Computed values

compound & symmetry & functional & result \\
\hline
Sn6Ni3CoY & Cm, #8 & r2SCAN & avg. distance from Co to its 8 NNs 2.624 Å; avg. distance from Ni to its 8 NNs 2.639 Å \\
Co6FeHf2 & C2/m, #12 & r2SCAN & avg. distance from Co to its 8 NNs 2.528 Å \\
AlRuCo3Ti3 & C222_1, #20 & r2SCAN & avg. distance from Co to its 8 NNs 2.577 Å \\
Cu3Rh2CoZr3Si6 & F222, #22 & r2SCAN & avg. distance from Co to its 8 NNs 2.466 Å \\